Computed values

Q: What does r2SCAN+rVV10 give for a bilayer of WSiGeN4 (N-Si-N-W-N-Ge-N from the bottom) on WSiGeN4 (N-Ge-N-W-N-Si-N from the bottom) in AbBcBbA AcCbCcA stacking (sites lettered from the bottom, anions in capitals) (remark: not checked against measurements)?
A: The relative energy with respect to AbBcBbA BaAcAaB stacking is 93.38 meV per unit cell and the interlayer separation measured between the facing planes of atoms is 3.522 Å.

Task: estimate the HSE06-D3(BJ) on r2SCAN+rVV10 geometries result for a bilayer of WSiGeN4 (N-Ge-N-W-N-Si-N from the bottom) on MoSi2N4 in AbBcBbA AcCbCcA stacking (sites lettered from the bottom, anions in capitals, strained to a common lattice) (remark: not checked against measurements; sensitive to the layer spacing, which this method didn't relax).
Answer: relative energy with respect to AbBcBbA BaAcAaB stacking 114.88 meV per unit cell